First-principles data

Compound  System  Method  Remark  Solute segregation energy, referenced to a substitutional site in bulk Cu (negative values favour segregation) [eV]
Au at the Σ5 (001) twist grain boundary in fcc Cu  replacing Cu at the most open boundary site, coverage of one solute atom per 0.64 nm²  DFT-r2SCAN  this method missed its lab check  -0.55